* tetragonal tungsten disilicide (WSi₂) (I4/mmm, #139), Si monovacancy (V_Si): PBEsol + transition-state theory with r2SCAN vibrations (remark: the same calculation in r2SCAN missed its lab check on diffusion in compounds) log10 of the defect diffusion coefficient along the c axis in cm²/s at 300 °C -12.1